DFT results

[r2SCAN+rVV10] a free-standing (100) film of 8 cation layers cut from tetragonal (P42/nmc) ZrO2, indexed on a 3.6 × 3.6 × 5.2 Å cell, with 3 × (O replaced by 2 F) on each face per 37 Å² cell (remark: not checked against measurements; it may have no barrier to the lower form; only metastable): mean bond length of F bound to 2 cations (inside the film) = 2.25 Å, mean Bader charge of F bound to 2 cations (inside the film) = -0.82 e